When perovskite SrTiO3 with 4 Sr replaced by Ca in a supercell of 8 formula units (1 SQS cell, sp. gr. P1, (111) epi film fully strained on SrRuO3) is calculated with DFT (LDA) (remark: not checked against measurements), the mean biaxial stress (negative if compressive) is 3.9 GPa and the epitaxial strain (biaxial, positive if tensile) is 1.09 %.